Computed values

PmPbKBr6 [P-31c] by r2SCAN+rVV10 => formation energy -1.73 eV per atom
MgRb2Te2 [Ibam] by r2SCAN+rVV10 => formation energy -1.25 eV per atom
AuPd2Mg [P4/mmm] by r2SCAN => formation energy -0.54 eV per atom
Zn11YGe [C2/m] by r2SCAN => formation energy -0.14 eV per atom
BaTm2CuO5 [Pnma] by r2SCAN => formation energy -3.07 eV per atom
K5Te3 [I4/m] by r2SCAN+rVV10 => formation energy -1.18 eV per atom
Fe2BaRbCl8 [C2/m] by r2SCAN+U+rVV10 => formation energy -1.69 eV per atom
Ag2In4Ga [C2/m] by r2SCAN => formation energy -0.02 eV per atom
Sr2Rh4Sb3As [P-4m2] by r2SCAN => formation energy -0.79 eV per atom
IrFeRbAs2 [I-4m2] by r2SCAN => formation energy -0.43 eV per atom
GaMoVC [P63mc] by r2SCAN => formation energy -0.37 eV per atom
Pa2CeK2Se6 [C2/m] by r2SCAN+rVV10 => formation energy -1.72 eV per atom
Ca2SbS [R-3m] by r2SCAN+rVV10 => formation energy -1.68 eV per atom
Pt3Ir3Zr10 [P-62m] by r2SCAN => formation energy -0.86 eV per atom
Mg2CuK3F9 [C2/m] by r2SCAN => formation energy -3.17 eV per atom
InCu2Pd8 [C2/m] by r2SCAN => formation energy -0.22 eV per atom